First-principles data

Q: What does r2SCAN with HSE06 band edges give for the N_O defect in CaTi2O4-type magnesium aluminate (at (0, 0, 0) on Wyckoff site 4a, growth optimized to form this defect) (remark: further charges may be stable)?
A: The defect formation enthalpy with the Fermi energy at midgap is 0.88 eV.

Task: estimate the r2SCAN with HSE06 band edges result for the Bi_i defect in BaBi2O6 (P-31m) (in equilibrium with the competing phases the host would decompose into).
Answer: defect formation enthalpy with the Fermi energy at midgap -0.01 eV

Task: estimate the r2SCAN with HSE06 band edges result for the Cl_O defect in Lu3AlO6 (Cmc21) (at (0, 0.46, 0.71) on Wyckoff site 4a, growth optimized to form this defect).
Answer: defect formation enthalpy with the Fermi energy at midgap 1.14 eV

Task: estimate the r2SCAN with HSE06 band edges result for Zn on Cd's site in Cd2ZnO3 (Imm2) (in the growth that favours it most).
Answer: defect formation enthalpy with the Fermi energy at midgap 0.00 eV